La$_{2}$SbTe in Pmmn / r2SCAN+rVV10 / bulk modulus 59 GPa